{"compound": "W2C", "space_group": "#162", "system": "vacancy-mediated Cr diffusion, on W's site, paired with a vacancy of W", "method": "r2SCAN", "QTAIM charge of Cr in the ground-state configuration [e]": 0.94, "magnetic moment of Cr in the lowest-energy state [μ_B]": 2.22, "relaxation volume in the lowest-energy state [Å³]": -6.3, "shortest Cr-C distance in the lowest-energy state [angstrom]": 2.02}
{"compound": "TaSi2", "space_group": "P6222", "system": "Cr migration by the interstitial mechanism", "method": "r2SCAN", "net Bader charge of the Cr atom in the transition state [e]": -0.27, "Cr magnetic moment at the saddle point [μ_B]": 0.65, "relaxation volume at the saddle point [Å³]": 18.8, "closest Cr-Si contact in the saddle-point configuration [angstrom]": 2.10, "closest Cr-Ta contact in the saddle-point configuration [angstrom]": 2.42}